Simulation summary

- bare Si(100)-p(2×2) with buckled dimers, reaction ZrCp(NMe2)3 → Zr(C5H5)(NMe2)2* + NMe2* (dissociative adsorption), in-plane supercell area of 1.18 nm²: r2SCAN+rVV10 final length of the Zr-Si bond formed in the reaction 2.69 Å, final length of the N-Si bond formed in the reaction 1.74 Å